DFT results

* stannite Cu₂ZnSiTe₄ (I4̄2m, tetragonal), Rh_{Cu} center, 1 in 10: MACE-MPA-0 (machine-learned potential) substitution energy 0.6 eV
* ScAgSe₂ (001) surface (P2₁2₁2₁, orthorhombic), 19.6 Å film: HSE12s electron affinity 4.6 eV
* LaZnSi (112̄0) surface (P6₃/mmc, hexagonal), 8.3 Å film: r2SCAN+rVV10 surface energy 1.5 J/m2
* CuAgPbTe₃ (P1, triclinic): PET-MAD-S 1.6 (machine-learned potential) energy of mixing from Cu2PbTe3 and Ag2PbTe3 in the Imm2 structure -0.325 meV/atom
* MgLa₂NbO₆ (112̄0) surface (R3̄, rhombohedral), 5.7 Å film: r²SCAN surface energy 1.1 J/m2
* ZnAlNO (Pca2₁, orthorhombic): PBEsol lowest optical phonon at the zone centre (negative if imaginary) 120.9 cm⁻¹
* Ir₃Cu₂ (101̄1) surface (R3̄m, rhombohedral), 9.2 Å film: HSE12s work function 5.0 eV
* BaSrSn₂F₁₂ (R3̄m, rhombohedral): r²SCAN volume 14 Å³/atom
* RbKZn₂P₂ (112̄0) surface (P3̄m1, trigonal), 10.1 Å film: HSE06 calculated smallest direct gap 1.895 eV
* BaYPt2P2 (P-3m1), (11-20) surface, 10.3 Å film: HSE12s density of states within about 0.2 eV of the Fermi level 0.335 states/eV per atom
* Ba₅Mg (C2/m, monoclinic): PBEsol lattice constant a 14.72 Å, lattice constant b 4.351 Å, lattice constant c 10.40 Å, density 3.825 g/cm³, mean distance to the nearest neighbour 3.756 Å, β of the conventional cell 112.1 °
* MgY3N (R-3c), (10-10) surface, 5.9 Å film: PBEsol surface energy 1.2 J/m2
* CsClF (I4/mmm, tetragonal): vdW-DF2 (remark: doubtful) hole mass (harmonic mean over directions) 5.334 m_e
* TaSi₂ (P3₁12, trigonal), Au_{Ta} center, 1 in 9: HSE06 density of states within about 0.4 eV of the Fermi level 0.239 states/eV per atom
* Y₇ScSi₈ (Pmm2, orthorhombic), middle pair: r²SCAN shortest distance between the two Sc atoms 4.250 Å
* corundum-type In₂O₃: AM05 (remark: doubtful: it includes the strain energy of another functional's geometry) formation energy -1.6 eV/atom [experimental value: formation enthalpy -925.92 kJ/mol (α, 298 K)]